Formula & Symmetry & Theory & Electron effective mass m* [mₑ] \\
\hline
F$_{6}$HfK$_{2}$ & #189 & HSE06 & 0.62 \\